PBE run on Ta5Ge3 in I4/mcm, No. 140, biaxially strained by +0.75% in the (001) plane finished: lattice strain Δd/d_0 of the (001) planes = -0.650 %
PBE run on tetragonal SiS2 in I-42d, +1.6% biaxial strain in the (001) plane finished: lattice strain Δd/d_0 of the (001) planes = -1.524 %
PBEsol run on β-BeO, biaxially strained by -1% in the (001) plane finished: lattice strain Δd/d_0 of the (001) planes = 0.528 %
PBE run on Y2ScInN4 in I-4m2, +3% biaxial strain in the (001) plane finished: lattice strain Δd/d_0 of the (001) planes = -2.044 %
PBEsol run on Fe5Pt2Ni3 in P4/mmm, -1% biaxial strain in the (001) plane finished: lattice strain Δd/d_0 of the (001) planes = 1.092 %
PBE+D3(BJ) run on tetragonal BiOI, biaxially strained by +0.8% in the (001) plane finished: lattice strain Δd/d_0 of the (001) planes = -0.917 %
PBE+D3(BJ) run on ordered Sb2Se0.5Te2.5 in R-3m, No. 166, biaxially strained by -1.5% in the (001) plane finished: lattice strain Δd/d_0 of the (001) planes = 1.538 %
PBEsol run on TaHfPb2O6 in P4/mmm, No. 123, biaxially strained by +0.5% in the (001) plane finished: lattice strain Δd/d_0 of the (001) planes = -0.284 %